{"formula": "PrSF", "sg": "P4/nmm", "case": "O atom occupying a F lattice site (O_F), doped with 12.5% oxygen", "xc": "HSE06", "theoretical max. energy gap near EF [eV]": 1.894, "theoretical E_gap (HOMO-LUMO) [eV]": 0.000, "measured": "undoped PrSF (tetragonal, PbFCl type, P4/nmm): optical gap 2.6 eV (diffuse reflectance)"}
{"formula": "SnTiS₃Se", "case": "neutral vacant S site (Va_S) (site 4 of 6) in a sheet, supercell of 36 atoms", "xc": "HSE06", "theoretical max. energy gap near EF [eV]": 1.114, "theoretical E_gap (HOMO-LUMO) [eV]": 1.114, "net μ_spin per cell [μB]": 2, "maximum spin magnetic moment on a single atom [μB]": 0.551}
{"formula": "AlIn₃Sc₂N₆", "sg": "Pmm2", "xc": "M11", "theoretical max. energy gap near EF [eV]": 7.443, "theoretical E_gap (HOMO-LUMO) [eV]": 7.443}
{"formula": "InAl3N4", "sg": "Pm", "case": "neutral N vacancy (site 4 of 8), 32-atom cell", "xc": "HSE06", "theoretical max. energy gap near EF [eV]": 2.273, "theoretical E_gap (HOMO-LUMO) [eV]": 0.478, "net μ_spin per cell [μB]": 1, "maximum spin magnetic moment on a single atom [μB]": 0.052}
{"formula": "Ga₂SrO₄", "sg": "I4̄2d", "case": "neutral vacant O site (Va_O), supercell of 28 atoms", "xc": "r2SCAN+D3(BJ)", "theoretical max. energy gap near EF [eV]": 2.695, "theoretical E_gap (HOMO-LUMO) [eV]": 2.695, "measured": "undoped Ga2SrO4 (phase not stated): optical gap 4.7 eV (optical absorption)"}
{"formula": "HgNaCsS₂", "sg": "C2/m", "case": "neutral Na interstitial (Naᵢ), supercell of 30 atoms", "xc": "r2SCAN+rVV10", "theoretical max. energy gap near EF [eV]": 2.628, "theoretical E_gap (HOMO-LUMO) [eV]": 0.000}
{"formula": "spinel SnGe₂N₄", "case": "neutral vacant Sn site (Va_Sn), supercell of 28 atoms", "xc": "HSE06", "theoretical max. energy gap near EF [eV]": 1.884, "theoretical E_gap (HOMO-LUMO) [eV]": 1.884}
{"formula": "Ga₇As₅Sb₂", "sg": "P1", "xc": "GW (G₀W₀@r2SCAN)", "theoretical max. energy gap near EF [eV]": 0.945, "theoretical E_gap (HOMO-LUMO) [eV]": 0.945}